Calculated properties

YGa3Al2N6 [Cm] was studied in DFT (r2SCAN), where its m_h* (harmonic average over directions) equals 1.162 mₑ.
rock-salt LaS [Fm-3m] (at 0.5 GPa) was studied in PBE+SOC, where its electronic density of states near the Fermi level (within about 0.2 eV) equals 0.546 states/eV per atom and its mean Fermi speed equals 7.236 10⁵ m/s.
ScSr2TaO6 [Pmm2] (+0.5% uniaxial strain along [100]) was studied in PET-OMat-S (machine-learned potential), where its strain energy equals 0.275 meV per atom and its σ (uniaxial, tension positive) equals 1.316 GPa.
Within rVV10, ZnAl2P2I2 [R3m] is found to have a cell parameter a of 3.970 Å, a c of 84.67 Å, a calculated density of 3.752 g/cm³, a mean NN distance of 2.569 Å, a shortest Al–X distance (X in the first shell) of 2.349 Å and a maximum distance from Al to its first-shell neighbors of 2.996 Å.